First-principles data

According to PET-OMAD-S (machine-learned potential), hexagonal Ir2Cu3Al3 (P-6m2, no. 187) (remark: without LO-TO splitting) has a highest phonon wavenumber at q = 0 (without LO–TO splitting) of 399 cm⁻¹. At the GFN1-xTB (tight binding) level, monoclinic ordered Ge0.25Si0.75 (C2, no. 5) (-3% biaxial strain in the (001) plane) (remark: doubtful: so small a gap may close between the k-points) shows a calculated Eg of 0.07 eV. At the PBEsol level, triclinic NiV2O6 (+2% uniaxial strain along [001]) shows a calculated Eg of 0.60 eV. According to PBEsol, Ni2GeSi (Pmn21) (-1% uniaxial strain along [010]) has a density of states N(E) averaged over approximately EF ± 0.2 eV of 0.281 states/eV per atom, an E_strain of 0.806 meV atom⁻¹ and a longitudinal stress in uniaxial tension (+) or compression (−) of -1.810 GPa. According to SCAN, cubic CaPb3 (Pm-3m, no. 221) has a calculated Eg of 0.00 eV. When it is measured, the band gap is 0 eV (L1_2, a metal, no gap). According to PBE, tetragonal ZrO2 (I4_1/amd, no. 141) (on the lattice of TiO2) has an orientationally averaged effective hole mass (harmonic average) of 0.965 m_e. At the HSE06+D3(BJ) level, rhombohedral ordered Sc0.75Ga0.25N (R-3m, no. 166) (on the lattice of Sc3InN4) shows a calculated smallest direct gap of 2.765 eV. At the r²SCAN level, cubic AuScAg2 (Fm-3m, no. 225) shows a calculated Eg of 0.00 eV. At the PBE level, MnFeNi2 (Pmmm) (-3.6% uniaxial strain along [001], other dimensions held) shows a calculated Eg of 0.00 eV. At the PBE+U level, KNa4MnO4 (Pmn21) shows a volume of 15.2 Å3/atom. At the PBE+D3(BJ) level, In2PBr (Pmn21) (+3% uniaxial strain along [100], other dimensions held) shows an E_strain of 4.961 meV atom⁻¹ and a longitudinal stress in uniaxial tension (+) or compression (−) of 1.721 GPa. According to PBEsol, tetragonal CoNiSi2 (P4/mmm, no. 123) (-3.6% biaxial strain in the (100) plane) has a volume of 10.6 Å3/atom.